First-principles data

[r2SCAN+rVV10] Pd2Te4Se3 in P3m1: planar-surface α_s = 30 %, localised surface plasmon Q factor (−ε_1/ε_2) for 633 nm light = 0.57, reflectivity at 633 nm = 71 %, visible light transmission (VLT) at 10 nm film thickness = 16 %, reflectance contrast between polarisations at 633 nm = 0 points, avg. imaginary dielectric constant from band-to-band transitions (800–2500 nm) = 62.5
[r²SCAN] ScPdGa in Pnma: planar-surface α_s = 42 %, localised surface plasmon Q factor (−ε_1/ε_2) for 633 nm light = 0.22, reflectivity at 633 nm = 52 %, visible light transmission (VLT) at 10 nm film thickness = 34 %, reflectance contrast between polarisations at 633 nm = 12 points, avg. imaginary dielectric constant from band-to-band transitions (800–2500 nm) = 28.0
[r2SCAN+rVV10] LuIrSi in Pnma: planar-surface α_s = 54 %, localised surface plasmon Q factor (−ε_1/ε_2) for 633 nm light = 0.00, reflectivity at 633 nm = 42 %, reflectance contrast between polarisations at 633 nm = 5 points
[r²SCAN] Li12SrHg in Fm-3c: planar-surface α_s = 9 %, localised surface plasmon Q factor (−ε_1/ε_2) for 555 nm light = 6.95, reflectivity at 555 nm = 92 %, visible light transmission (VLT) at 10 nm film thickness = 69 %, reflectance contrast between polarisations at 555 nm = 0 points, median-to-maximum ratio of the plasma frequencies along the three principal axes = 1
[r²SCAN] CaNi2P2 in I4/mmm: planar-surface α_s = 50 %, localised surface plasmon Q factor (−ε_1/ε_2) for 633 nm light = 0.00, reflectivity at 633 nm = 43 %, reflectance contrast between polarisations at 633 nm = 26 points, median-to-maximum ratio of the plasma frequencies along the three principal axes = 0.83, visible light transmission (VLT) at 10 nm film thickness = 40 %
[r²SCAN] Nb2In7C in R3m: planar-surface α_s = 23 %, localised surface plasmon Q factor (−ε_1/ε_2) for 633 nm light = 0.65, reflectivity at 633 nm = 74 %, visible light transmission (VLT) at 10 nm film thickness = 12 %, reflectance contrast between polarisations at 633 nm = 3 points, avg. imaginary dielectric constant from band-to-band transitions (800–2500 nm) = 82.7
[r²SCAN] CaIn6Sn in Fm-3m: planar-surface α_s = 13 %, localised surface plasmon Q factor (−ε_1/ε_2) for 633 nm light = 1.83, reflectivity at 633 nm = 86 %, visible light transmission (VLT) at 10 nm film thickness = 16 %, reflectance contrast between polarisations at 633 nm = 0 points, avg. imaginary dielectric constant from band-to-band transitions (800–2500 nm) = 93.2
[r²SCAN] Y2MgRu2 in Immm: planar-surface α_s = 42 %, localised surface plasmon Q factor (−ε_1/ε_2) for 633 nm light = 0.10, reflectivity at 633 nm = 55 %, visible light transmission (VLT) at 10 nm film thickness = 27 %, reflectance contrast between polarisations at 633 nm = 12 points, median-to-maximum ratio of the plasma frequencies along the three principal axes = 0.68